First-principles data

At the Boltzmann equation in r2SCAN+rVV10, with Ag's mass set to 63.5 level, tetragonal yttrium silver telluride Y5AgTe4 (I4/m) (temperature: 300, mass of: Ag, mass: 63.5) (remark: without scattering by electrons; metallic, and in good metals electrons carry most of the heat; the lattice part leaves out scattering by electrons, so may be too high) shows an orientation-averaged phonon thermal conductivity at 300 K from the Boltzmann transport equation using r²SCAN and a modified mass for one element of 14.03 W/mK, a largest eigenvalue of κ_lat (r2SCAN, phonon BTE, T = 300 K, one element's mass altered) of 18.03 W/mK, a lattice thermal conductivity along the least conductive direction at 300 K (BTE, r2SCAN, one element's atomic mass modified) of 12.04 W/mK, a r2SCAN-BTE phonon thermal conductivity anisotropy factor (highest/lowest direction) at 300 K after changing the atomic mass of one element of 1.50, a r2SCAN BTE isotope-pure κph at T = 300 K, averaged over directions, with one element assigned a different mass of 14.27 W/mK and a r2SCAN phonon thermal conductivity in the a direction at 300 K from Boltzmann transport theory with one element's mass artificially altered of 12.04 W/mK.
According to HSE, HP-Bi2O3 has a calculated minimum vertical gap between the valence and conduction bands of 2.63 eV. Measurements on Bi2O3 (β, tetragonal, P-421c) find a band gap of 2.58 eV.